First-principles data

Calculations on Y$_2$Ag$_{15}$Zn$_2$ in R-3m with r2SCAN yield an interband ε2 (3 eV) of 5.4 and an interband ε2 (5 eV) of 4.2.